rhombohedral Ti2Mo3 in R-3m, (11-20)-oriented surface, t_film = 11.0 Å
functional: r2SCAN+SOC
specific surface energy: 2.5 J m⁻²